Calculated properties

TiCr2TeS5 in Cm
functional: PET-OMat-S (machine-learned potential)
remark: doubtful: it includes the strain energy of another functional's geometry
ΔHf: -0.75 eV per atom

Co4Cu3NiP4 in I-42m, no. 121
functional: PET-OMat-S (machine-learned potential)
ΔHf: -0.22 eV per atom

Cd4SeSPo2 in I-4, no. 82
functional: PET-MAD-S 1.6 (machine-learned potential)
ΔHf: -0.56 eV per atom

Hf2ZrS2Se4 in C2/m, no. 12, 2D slab, 1 layer
functional: vdW-DF3-opt2
remark: doubtful: it includes the strain energy of another functional's geometry
ΔHf: -1.43 eV per atom

Cu4ScInAl2S4Se4 in C2, no. 5
functional: PET-OMat-S (machine-learned potential)
ΔHf: -0.73 eV per atom

TaW4Ir5 in P4/mmm
functional: r²SCAN
ΔHf: -0.36 eV per atom

Ga4GeSb2Te in I-42m
functional: PBEsol
ΔHf: -0.14 eV per atom

La2Rh3Hg in R-3m, no. 166
functional: OFR2
remark: doubtful: it includes the strain energy of another functional's geometry
ΔHf: -0.57 eV per atom

SiGe3S8 in P1, no. 1
functional: PET-MAD-S 1.6+D3(BJ) (machine-learned potential)
ΔHf: -0.57 eV per atom

SrAg2GeS4 in I222, no. 23
functional: PET-MAD-S 1.6 (machine-learned potential)
ΔHf: -0.91 eV per atom

PtPd5GeSi2 in Amm2, no. 38
functional: LDA
remark: doubtful: it includes the strain energy of another functional's geometry
ΔHf: -0.63 eV per atom

Sn3Ge3S2Te4 in Cm
functional: WC
remark: doubtful: it includes the strain energy of another functional's geometry
ΔHf: -0.21 eV per atom

Ni2Cu13 in P-1, no. 2
functional: HSE06
remark: doubtful: it includes the strain energy of another functional's geometry
ΔHf: 0.04 eV per atom

Au6CuAl2 in Fmmm, no. 69
functional: HSE06
remark: doubtful: it includes the strain energy of another functional's geometry
ΔHf: -0.25 eV per atom

AuSn4Sb in C2/c, no. 15
functional: r²SCAN
remark: doubtful: it includes the strain energy of another functional's geometry
ΔHf: 0.07 eV per atom

ScPd5Zn4 in P4/mmm, no. 123
functional: AM05
remark: doubtful: it includes the strain energy of another functional's geometry
ΔHf: -0.63 eV per atom

ZrTa2Ir2Ga2 in R-3m, no. 166
functional: PET-OMat-S (machine-learned potential)
ΔHf: -0.51 eV per atom

Ba3Sr3Ca in P63/m, no. 176
functional: r²SCAN
ΔHf: 0.02 eV per atom

BaCu2PdO4 in Ama2, no. 40
functional: r²SCAN
ΔHf: -1.13 eV per atom

Ga4AlAsSb4 in Cm, no. 8
functional: HSE06
ΔHf: -0.29 eV per atom

YScIn2N4 in C2/m, no. 12
functional: r²SCAN
ΔHf: -0.97 eV per atom

Ti2NbSi6 in C222, no. 21
functional: rev-vdW-DF2
remark: doubtful: it includes the strain energy of another functional's geometry
ΔHf: -0.50 eV per atom

SrMgZnAuGa2 in C2/m
functional: MACE-MPA-0 (machine-learned potential)
ΔHf: -0.46 eV per atom

NbRh8 in I4/mmm, no. 139
functional: HSE06
remark: doubtful: it includes the strain energy of another functional's geometry
ΔHf: -0.31 eV per atom

PtNiGe2 in P21/m
functional: PBEsol
ΔHf: -0.45 eV per atom

CsNa2TaS4 in I-42m, no. 121
functional: HSE06
ΔHf: -1.30 eV per atom

Co5PdHfGe4 in Amm2
functional: WC
remark: doubtful: it includes the strain energy of another functional's geometry
ΔHf: -0.32 eV per atom

Sc2Ge2O7 in P21/c
functional: r²SCAN
ΔHf: -2.78 eV per atom

lithium iodide (LiI) in Fm-3m, no. 225
functional: LDA
remark: doubtful: it includes the strain energy of another functional's geometry
ΔHf: -1.50 eV per atom
expt.: formation enthalpy -64.6 kcal/mol, or -1.4 eV/atom (NaCl type, 298 K)

SbAs3Se6 in Pmc21
functional: SOGGA
remark: doubtful: it includes the strain energy of another functional's geometry
ΔHf: -0.12 eV per atom

Co3Pt3Cu in R3m, no. 160
functional: PBEsol
ΔHf: 0.06 eV per atom

SiO2 in P21/c
functional: MACE-MPA-0 (machine-learned potential)
ΔHf: -2.96 eV per atom
expt.: SiO2 (alpha quartz, P3121): formation enthalpy -910.7 kJ/mol (single crystal, 298.15 K)